DFT results

At the DFT-HSE06 level, C_Si near the 4H-SiC(112̄0)/SiO₂ interface (4.8 Å into the amorphous SiO2 from interface 2, at a site bonded to 4 O) (remark: one site in one model; shallow levels aren't counted) shows a stable charge across the gap of 4H-SiC of 0.00 e.